Calculated properties

HfO2(-111) (monoclinic, hydroxylated, 2.3 terminal OH nm⁻² + 2.3 bridging OH nm⁻²), surface Hf atom (bonded to 6 O, and to N of the adsorbate; 1.5 Å below the adsorbate-free surface's top heavy atom; one of 2 alike) beside intact adsorbed Sn(NMe2)4, coverage 0.76 per nm² by r2SCAN+rVV10 (remark: at best metastable, as a reacted form is lower) → shortest bond length Hf-O 2.05 Å, longest bond length Hf-O 2.19 Å, bond length Hf-N (to the adsorbate) 2.38 Å